## U2Ir2In (P4/mbm), (100) surface, 3.8 Å film
PBEsol results
remark: doubtful
maximum local spin moment: 1.637 Bohr magnetons

## CNi6Zn2 (Fm-3m, cubic)
vdW-DF3-opt1 results
mean density of states in a window of roughly ±0.4 eV centred on EF: 0.473 states/eV per atom

## Ga3La2Pd4Si (C222, orthorhombic), neutral Ga-site vacancy (5-fold site), relative to the pure elements, supercell of 30 atoms
PBEsol results
formation enthalpy: 2.05 eV

## AsNpS (P4/nmm, tetragonal)
HSE06 results
mean density of states in a window of roughly ±0.2 eV centred on EF: 0.239 states/eV per atom
spin polarisation in the vicinity of the Fermi level: 46.36 %
maximum local spin moment: 3.506 Bohr magnetons

## N2Se2Sr5 (C2/m, monoclinic)
HSE06 results
cell volume per atom: 26.4 Å^3/atom

## Mo5Nb5W2 (C2/m, monoclinic), vanadium replacing Nb (next to 6 Mo, 6 Nb and 2 W), 1 in every 15 substituted
r²SCAN+SOC results
remark: doubtful: it includes the strain energy of another functional's geometry
ΔE_sub: 0.11 eV

## MgO3Ru (P6322, hexagonal)
PBEsol results
cell volume per atom: 10.9 Å^3/atom

## GeTa2 (I4/mcm, tetragonal)
r²SCAN+D3(BJ) results
ΔEf: -0.35 eV per atom

## Bi2MnS4 (I41/amd, tetragonal), Cr replacing Mn, 1 in every 4 substituted
HSE06 results
calculated E_gap (HOMO-LUMO): 1.071 eV
net spin magnetisation per cell: 1 Bohr magnetons
maximum local spin moment: 4.371 Bohr magnetons

## GeSi2 (Pmna)
HSE06 results
remark: doubtful
calculated largest spacing between adjacent energy levels near the Fermi level: 1.025 eV
calculated E_gap (HOMO-LUMO): 1.025 eV

## CsP2RbZn2(11-20) surface (P-3m1, trigonal), thickness t = 10.2 Å
HISS results
remark: doubtful: it includes the strain energy of another functional's geometry
surface energy: 0.40 J/m^2

## PdAuCu4Al6 (I4/mmm)
PBEsol results
cell volume per atom: 13.6 Å^3/atom

## KBa2BiO5 (Immm), (100) surface, 8.6 Å film
r2SCAN results
electron affinity χ: 2.44 eV

## S2Se4Zr3 (C2/m, monoclinic), two-dimensional structure, layer count 3
rVV10 results
energy of cleavage: 0.41 J/m^2

## AgZn4(110) surface (I4/m, tetragonal), thickness t = 8.7 Å
LDA results
remark: doubtful: it includes the strain energy of another functional's geometry
surface energy: 1.21 J/m^2

## Al3Ti2Zr3 (C2, monoclinic)
r2SCAN results
volumetric mass density: 4.986 g/cm^3
mean nearest-neighbor separation: 2.916 Å
a: 6.104 Å
lattice parameter b: 12.23 Å
c-axis length: 5.041 Å
conventional unit cell angle β: 127.2 deg